Simulation summary

orthorhombic Ni2PdPt2 (#44); r2SCAN+rVV10; total magnetic moment per atom 0.57 μ_B/atom
CaMnGe2O7 (Ama2); r²SCAN; total magnetic moment per atom 0.27 μ_B/atom
hexagonal AlBMn6Sb (#174); r²SCAN; total magnetic moment per atom 2.00 μ_B/atom
B2 NiGa (Pm-3m), on the lattice of NiAl; PBEsol; total magnetic moment per atom 0.00 μ_B/atom
hexagonal Co2GePd2Si (#187), lattice fixed to that of Pd2Ir2GeSi; LDA; total magnetic moment per atom 0.14 μ_B/atom
tetragonal Co4Fe7Pd3 (#123); PBE; total magnetic moment per atom 2.01 μ_B/atom
tetragonal Co2MnNi (#99); PBE (remark: doubtful); total magnetic moment per atom 1.25 μ_B/atom
hexagonal CuGeIn2O6 (#187), (0001)-plane biaxial strain: +2.4%; r²SCAN; total magnetic moment per atom 0.11 μ_B/atom